Simulation summary

We ran r2SCAN meta-GGA on orthorhombic Cu1 F4 Ni1 (space group Cmmm, orthorhombic) (remark: doubtful: it includes the strain energy of another functional's geometry) and found that its E<sub>f</sub> is -2.00 eV atom⁻¹.
When orthorhombic Ge1 Si5 (space group Imm2, orthorhombic) (+1% strain applied along the [001] axis) is calculated with Tersoff (force field) (remark: without LO-TO splitting), the highest optical phonon frequency at Γ is 529 cm^-1.
When monoclinic Al2 B3 Ga1 N6 (space group Cm, monoclinic) (-0.75% strain applied along the [010] axis) is calculated with vdW-DF-C09, the calculated band-gap energy is 1.34 eV.
When rhombohedral BaTiO3 (space group R3m) (-3% biaxial strain in the (0001) plane) is calculated with DFT (PBE), the strain energy per atom is 23.33 meV atom⁻¹ and the average in-plane normal stress (+ tensile, − compressive) is -9.819 GPa.
We ran SevenNet-0 (machine-learned potential) on rhombohedral C1 La1 Lu1 O1 (space group R3m, rhombohedral) (-3% strain applied along the [0001] axis) (remark: without LO-TO splitting) and found that its highest optical phonon frequency at Γ is 485 cm^-1.
We ran DFT (PBEsol) on layered perovskite potassium tetrafluoromanganate(II) (-1% isotropic strain within the (001) plane) and found that its volume is 16.0 Å³/atom.
We ran rev-vdW-DF2 on beta-SnSe (space group Cmcm) (+2% biaxial strain in the (010) plane) and found that its a is 4.347 Å, its length of lattice vector b is 11.73 Å, its c lattice constant is 4.364 Å, its ρ<sub>calc</sub> is 5.902 g/cc, its average nearest-neighbor distance ⟨d<sub>NN</sub>⟩ is 2.726 Å and its minimum first-shell coordination distance d<sub>min</sub> of Se is 2.726 Å. Experiment gives unstrained SnSe (orthorhombic, Pnma) a density of 6.179 g/cm³ (300 K).
When orthorhombic ordered In<sub>0.25</sub>Al<sub>0.75</sub>Sb (space group Pmm2, orthorhombic) (-1.5% isotropic strain within the (100) plane) is calculated with DFT (PBE) (remark: without LO-TO splitting), the highest optical phonon frequency at Γ is 322 cm^-1.
We ran MACE-MPA-0 (machine-learned potential) on orthorhombic Hf2 K1 O6 Sc1 (space group Amm2, orthorhombic) and found that its volume is 14.1 Å³/atom.
We ran DFT (PBE) on orthorhombic ordered Ta<sub>0.25</sub>Nb<sub>0.75</sub>O<sub>2</sub> (space group Cmmm, orthorhombic) ((001) plane strained biaxially by +2%, remaining dimensions unchanged) and found that its density of electronic states g(E) within roughly 0.4 eV on either side of the Fermi level is 0.468 states/eV per atom and its average in-plane normal stress (+ tensile, − compressive) is 9.814 GPa.
We ran DFT (PBE) on L10 MnGa (space group P4/mmm) (at 6 GPa) and found that its lowest optical phonon frequency at Γ (imaginary shown as negative) is 198.7 cm^-1.
We ran r2SCAN+rVV10 on RbOs2C6 (space group Fd-3m) and found that its density of electronic states g(E) within roughly 0.4 eV on either side of the Fermi level is 0.379 states/eV per atom.